PbAl2S3 (0001) surface (#164) | r2SCAN meta-GGA | surface energy 0.03 J/m2
PtRuP8F24 (C2), (11-1) surface | r2SCAN+rVV10 (remark: perhaps lowered by a distortion) | surface energy 0.09 J/m2
BaCdS2 (Pnma), (102) surface | r2SCAN+rVV10 | surface energy 0.68 J/m2
KTl3Cr2V2Cl10F2 (P1), (100) surface | r2SCAN meta-GGA | surface energy 0.11 J/m2